According to RPBE, rhombohedral Sc₃CrO₆ [R3̄, No. 148] has a volume of 12 Å³ per atom.